Simulation summary

ωB97M-V without VV10//ωB97X-D3(BJ) gives gaseous BH2(OiPr) (name: isopropoxyborane) a permanent electric dipole moment of 1.84 D. ωB97X-D3(BJ) gives gaseous HOSiH2OSiH2OSiH2OSiH2Cl a magnitude of the dipole moment of 1.80 D. scalar-relativistic r²SCAN predicts that an isolated pair of neutral Fe and Bi atoms (lowest electronic state found, positive if the Bi end is positive) has a dipole moment μ at an interatomic distance of 1.4 Å of 0.49 D, a dipole moment μ at an interatomic distance of 1.5 Å of 0.10 D, a dipole moment μ at an interatomic distance of 1.6 Å of -0.67 D, a dipole moment μ at an interatomic distance of 1.8 Å of -1.07 D, a dipole moment μ at an interatomic distance of 2 Å of -2.17 D and a dipole moment μ at an interatomic distance of 2.2 Å of -2.47 D. scalar-relativistic r²SCAN predicts that a pair of neutral Xe and Os atoms in vacuum (lowest electronic state located, positive if the negative end points away from Os) has a dipole moment μ at an interatomic distance of 0.9 Å of -4.80 D, a dipole moment μ at an interatomic distance of 1 Å of -3.44 D, a dipole moment μ at an interatomic distance of 1.1 Å of -1.96 D, a dipole moment μ at an interatomic distance of 1.2 Å of -1.56 D, a dipole moment μ at an interatomic distance of 1.3 Å of -0.67 D and a dipole moment μ at an interatomic distance of 1.4 Å of -0.39 D. ωB97M-V without VV10//ωB97X-D3(BJ) gives gaseous AsBr (name: arsenic monobromide) a permanent electric dipole moment of 1.19 D. PBE0-D3(BJ) predicts that gaseous WOCl4(py) (py: pyridine) has a permanent electric dipole moment of 6.48 D, a HOMO level of -8.42 eV, a theoretical ΔE_HOMO-LUMO of 4.15 eV, a ZPE of 263.5 kJ mol⁻¹, an absolute entropy at 298 K (standard state) of 493 J/(mol K) and a calculated harmonic wavenumber of the strongest IR absorption band of 363 cm-1. ωB97M-V without VV10//ωB97X-D3(BJ) gives gaseous PtF5 (name: platinum pentafluoride) a permanent electric dipole moment of 1.63 D. ωB97X-D3(BJ) predicts that gaseous RuH4(PF3)3 (remark: a species has a lower, rearranged form) has a magnitude of the dipole moment of 0.34 D.